First-principles data

[transition-state theory on r2SCAN+rVV10 (no better than guessing on published processes)] uncovered Cu(111) compared with a SiOCH surrogate, methylated amorphous SiO2 carrying 2.8 Si-bound CH3 and 1.4 OH per nm², initial uptake of pentakis(dimethylamido)tantalum after the inhibitor (dimethylamino)trimethylsilane (100 Pa; a layer with a one-molecule gap in each cell wherever it stays, which leaves SiOCH with none), precursor at 10 Pa (remark: this method missed its lab check on sticking probabilities; first steps on ideal surfaces, not a film's selectivity; one patch of a glass that a learned potential made; the slab may have a lower form; this approach missed its lab check on selectivity; uptake on Cu(111) may be too high): log10 of the uptake rate on Cu(111) over that on SiOCH (150 °C) = 0.0, log10 of the uptake rate on Cu(111) over that on SiOCH (250 °C) = 0.0, log10 of the uptake rate on Cu(111) over that on SiOCH (350 °C) = -0.2